According to r²SCAN, Mo migration by the interstitial mechanism in wurtzite GaN in P63mc (path: the lowest for long-range travel within one plane, charge +3) (remark: a change of spin could lower the barrier; the supercell may bias an open shell's anisotropy; not checked against measurements) has a lowest eigenvalue of the saddle-point elastic dipole tensor relative to the orientation-averaged ground state (positive for lattice expansion) of 1.9 eV, an intermediate principal value of the saddle-point elastic dipole tensor relative to the orientation-averaged ground state (positive = expansive) of 2.8 eV and a maximum eigenvalue of the elastic dipole difference P_saddle − ⟨P_gs⟩, with ⟨ ⟩ the average over orientations (positive = expansive) of 8.4 eV.

According to r²SCAN, the Pd–vacancy pair moving on the Nb sublattice in columbium (Nb) (path: the lowest for long-range travel) (remark: an unconfirmed saddle; the same calculation in PBEsol missed its lab check) has a lowest eigenvalue of the saddle-point elastic dipole tensor relative to the orientation-averaged ground state (positive for lattice expansion) of -5.0 eV, an intermediate principal value of the saddle-point elastic dipole tensor relative to the orientation-averaged ground state (positive = expansive) of 4.0 eV and a maximum eigenvalue of the elastic dipole difference P_saddle − ⟨P_gs⟩, with ⟨ ⟩ the average over orientations (positive = expansive) of 4.0 eV.

At the r²SCAN level, Clᵢ diffusion in gallium monoarsenide (GaAs) (path: the lowest for long-range travel, charge -1) (remark: this method missed its lab check) shows a lowest eigenvalue of the saddle-point elastic dipole tensor relative to the orientation-averaged ground state (positive for lattice expansion) of -4.7 eV, an intermediate principal value of the saddle-point elastic dipole tensor relative to the orientation-averaged ground state (positive = expansive) of -1.2 eV and a maximum eigenvalue of the elastic dipole difference P_saddle − ⟨P_gs⟩, with ⟨ ⟩ the average over orientations (positive = expansive) of 10.0 eV.

According to r²SCAN, Heᵢ diffusion in C-type scandium sesquioxide (path: the lowest for long-range travel, charge 0) (remark: not checked against measurements) has a lowest eigenvalue of the saddle-point elastic dipole tensor relative to the orientation-averaged ground state (positive for lattice expansion) of -0.5 eV, an intermediate principal value of the saddle-point elastic dipole tensor relative to the orientation-averaged ground state (positive = expansive) of 2.0 eV and a maximum eigenvalue of the elastic dipole difference P_saddle − ⟨P_gs⟩, with ⟨ ⟩ the average over orientations (positive = expansive) of 6.2 eV.